First-principles data

Compound	Space group	Case	Method	Result
TiWN2	Pnma	-	DFT-r2SCAN	modulus of rigidity 162 GPa; elastic modulus (E) 415 GPa
Gd2Si2O7	P21/c	interstitial Co	DFT-r2SCAN	binding energy (BE) of one additional Co atom -4.04 eV; ΔV on adding one Co atom 17.2 Å³; change in total magnetization of the cell upon insertion of one Co atom 1 μ_B